Task: estimate the r2SCAN+rVV10 result for the reaction [C5H9O2]* + MoO2Cl2 → Cl* + [C5H9O2]MoO2Cl at a full inhibitor layer of pivalic acid (bound by tBuCOOH + OH* → C5H9O2* + H2O; 2.8 per nm²) on non-crystalline SiO2 with 4.1 surface OH groups per square nanometer (in-plane cell area 1.45 nm²) (remark: one patch of a glass that a learned potential made; the slab has a lower form).
Answer: reacting Mo-O distance at the transition state 2.07 Å, reacting Cl-Si distance at the transition state 2.46 Å, reacting Mo-Cl distance at the transition state 2.77 Å and reacting O-Si distance at the transition state 2.68 Å

Q: What does r2SCAN+rVV10 give for the reaction [CH3O3S]* + MoO2Cl2 → Cl* + [CH3O3S]MoO2Cl* at a full inhibitor layer of methanesulfonic acid (bound by MeSO3H → CH3SO3* + ½ H2; 5.9 per nm²) on bare Mo(110) surface (in-plane cell area 1.54 nm²)?
A: The reacting Mo-O distance at the transition state is 2.52 Å, the reacting Mo-Cl distance at the transition state (shorter of two) is 2.45 Å and the reacting Mo-Cl distance at the transition state (longer of two) is 4.03 Å.

Q: What does r2SCAN+rVV10 give for the reaction MoCl5 → MoCl4* + Cl* at a full inhibitor layer of ethanol (bound by EtOH + OH* → C2H5O* + H2O; 5.9 per nm²), less one molecule per cell, on non-crystalline HfO2 with 6.7 surface OH groups per square nanometer (in-plane cell area 1.19 nm²) (remark: one patch of a glass that a learned potential made)?
A: The reacting Mo-O distance at the transition state is 2.84 Å, the reacting Cl-Hf distance at the transition state is 2.70 Å, the reacting Mo-Cl distance at the transition state is 3.89 Å and the reacting O-Hf distance at the transition state is 2.13 Å.

Q: What does r2SCAN+rVV10 give for the reaction [CHO2]* + Mo(CO)6 → [CHO2]Mo(CO)5* + CO at a full inhibitor layer of HCOOH (bound by HCOOH + OH* → CHO2* + H2O; 4.5 per nm²) on amorphous Al2O3 with 7.2 OH per nm² (1.11 nm² cell) (remark: one patch of a glass that a learned potential made; the slab has a lower form)?
A: The reacting Mo-O distance at the transition state is 2.62 Å and the reacting Mo-C distance at the transition state is 2.68 Å.

Task: estimate the r2SCAN+rVV10 result for the reaction [C11H19O2]* + MoO2Cl2 → Cl* + [C11H19O2]MoO2Cl at a full inhibitor layer of 2,2,6,6-tetramethyl-3,5-heptanedione (enol) (bound by Hthd + NH2* → C11H19O2* + NH3; 1.7 per nm²), less one molecule per cell, on amorphous Si3N4 film surface with NH2 and NH site densities of 4.3 and 4.3 nm⁻², respectively (in-plane cell area 1.16 nm²) (remark: one patch of a glass that a learned potential made; the reference layer relaxed to a lower form; the slab has a lower form).
Answer: reacting Mo-O distance at the transition state 3.86 Å, reacting Cl-Si distance at the transition state 2.57 Å, reacting Mo-Cl distance at the transition state 2.90 Å and reacting O-Si distance at the transition state 1.90 Å